Compound, Case, Method, Remark, ⁷¹Ga C_Q [MHz]
amorphous InGaZnO4, "Ga atom (bonded to 5 O; 3.84 Å from the defect) at an O vacancy (charge +2; the missing O was bonded to 2 In and 1 Zn; nearest metals Zn at 2.0 Å, In at 2.1 Å, In at 2.3 Å, Zn at 2.7 Å and Zn at 3.1 Å)", HSE06 on r2SCAN geometries, "such values missed their lab check; a learned potential made the glass; the sign means little, as η is near 1", 19.1